DFT results

isolated slab with 6 metal-atom layers built from bulk ferroelectric Pca21 ZrO₂ in the (010) orientation, P ∥ c, 2 NH₃(ads) per face, 27 Å² cell
functional: PBEsol on r2SCAN+rVV10 geometries
remark: not checked against measurements
surface energy (mean of both faces, relative to the crystal and free NH3 at 0 K): 0.58 J/m2
relative energy ΔE taking the bulk m-phase (P21/c) and isolated NH₃ at 0 K as zero: 213.3 meV per cation
energy of the uncleaved crystal above the bulk monoclinic phase (space group P21/c): 52.3 meV per cation
adsorption energy per NH₃ relative to the bare film (negative if favorable): -0.947 eV

fragmentation of surface-bound Mo(NH₂)Cl₂ into surface-bound MoCl₂ and NH₂ on the (001) face of beta-Mo₂N terminated by molybdenum and nitrogen
functional: r2SCAN+rVV10//rev-vdW-DF2
remark: the same calculation in rev-vdW-DF2 missed its lab check
activation energy (Ea) relative to the adsorbed reactant state: 0.73 eV

C_i at the 52.2° Σ75 (3 -4 0)/(2 -11 10) asymmetric GB in NiAl (CsCl type), position 77 in the MLIP stability order of 108 sites (most stable = 1), coverage of 0.81 solute atoms per nm²
functional: PBEsol + Landauer transport
remark: the same calculation in r2SCAN missed its lab check on pure metals' clean boundaries; may depend on the cell's size; may not be converged
added area-specific resistance vs. the undoped boundary: 0.135 fΩ m²
RA product: 0.824 fΩ m²
mean electron reflection probability for incidence from the (3 -4 0) grain: 45.8 %
mean electron reflection probability for incidence from the (2 -11 10) grain: 46.2 %
Landauer conductance per unit area: 0.5584 ×10¹⁵ S/m²

bare Mo(110), C atom (in C4H10Ga; bonded to 2 H, C and Ga) of reacted GaEt3 (split into C4H10Ga (on Mo) and C2H5 (on Mo)), coverage 0.89 per nm²
functional: r2SCAN+rVV10
remark: other products may be lower
bonded C–H distance: 1.09 Å
d_C-C: 1.53 Å
bonded C–Ga distance: 1.99 Å
height relative to the topmost heavy atom of the surface before adsorption: 3.9 Å

4H-carborundum, manganese atom occupying a silicon lattice site (MnSi), 4H structure, k site of the Si sublattice, defect charge +1, 2 unpaired spins
functional: r2SCAN + T-matrix
remark: not checked against measurements; the defect's scattering is probably a little low; a weak resonance can come from the cell's size; leaves out scattering by the defect's spin or reorientation
resonant frequency of phonon–defect scattering: 6.4 THz

clean W(110) surface, HfCl4 adsorbed on a full inhibitor layer of p-toluidine (bound by toluidine → C7H8N* + ½ H2; 2.0 per nm²), less one molecule per cell,, slab cell with a surface area of 1.48 nm²
functional: r2SCAN+rVV10
remark: not checked against measurements
molecular adsorption energy, E(surface + molecule) − E(surface) − E(molecule): -3.63 eV

amorphous Ta₂O₅ film surface with an areal OH density of 4.7/nm², reaction SiMe3(NMe2) → SiMe3* + NMe2* (SiMe3(NMe2) = (dimethylamino)trimethylsilane), slab cell with a surface area of 1.27 nm²
functional: r2SCAN+rVV10
remark: one patch of a glass that a learned potential made; the slab has a lower form
Si–O separation at the saddle point for the bond that forms: 1.91 Å
N–Ta separation at the saddle point for the bond that forms: 2.18 Å
dTS(Si–N) of the bond cleaved in the reaction: 2.04 Å
lower limit on the imaginary-mode wavenumber at the TS: 66 1/cm

Sr-doped wurtzite ZnO with Sr on 8.33% of cation sites, unstressed, one Zn₄₄Sr₄O₄₈ SQS, +P to −P along the lowest unconstrained path located, 48 f.u. switched
functional: r2SCAN+rVV10
remark: not checked against measurements
ferroelectric switching barrier: 53.7 meV per formula unit

gas-phase reaction SnMe2(OH)2 → SnMe(OH)2 + Me
functional: CCSD(T)//PBE0-D3(BJ)
bond dissociation enthalpy at 298 K: 288.9 kJ mol⁻¹

gas-phase dissociative ionization e⁻ + GeH2Et → GeHEt⁺ + H + 2 e⁻
functional: r2SCAN-D4//ωB97X-D3(BJ)
remark: not checked against measurements
0 K thermochemical threshold energy: 10.57 eV

dissociative electron capture by gaseous FeCl₂(CO)₃ to give FeCl(CO)₃ + Cl⁻
functional: ωB97M-V//ωB97X-D3(BJ)
remark: not checked against measurements; far from the other functionals; a ground state's spin is unsure
0 K thermochemical threshold energy: -0.44 eV

reaction Ru(acac)(CO)2* → Ru(acac)(CO)* + CO* on Ru(0001), acac: acetylacetonate
functional: harmonic transition-state theory on optB88-vdW//rev-vdW-DF2
remark: the same calculation in rev-vdW-DF2 missed its lab check on barriers
log10(k1/s⁻¹), forward step, T = 200 °C: 11.5
log10(k1/s⁻¹), forward step, T = 300 °C: 12.1
log10(k1/s⁻¹), forward step, T = 400 °C: 12.5
log10 of the site-normalized backward rate constant in s⁻¹ at unit coverages, 300 °C: 9.8